{"compound": "InAlO₃", "space_group": "No. 161", "system": "(112̄0) slab, 7.7 Å thick", "method": "PBEsol+D3", "ionization energy [eV]": 6.6}
{"compound": "β-Si₃N₄", "system": "(0001) slab, 7.3 Å thick", "observed": "Si3N4 (amorphous): electron affinity = 2 eV", "method": "PBE+D3(BJ)", "electron affinity [eV]": 3.8}
{"compound": "NbMoB₄", "space_group": "No. 191", "system": "neutral V_Nb, supercell of 24 atoms", "method": "DFT-PBEsol", "mean outward shift of the defect site's first shell of neighbours [Å]": -0.043, "largest shift of a host atom [Å]": 0.043}
{"compound": "LaI₃", "space_group": "No. 148", "system": "freestanding sheet, 2-layer stack", "method": "HSE06@PBE", "ionization energy [eV]": 7.3}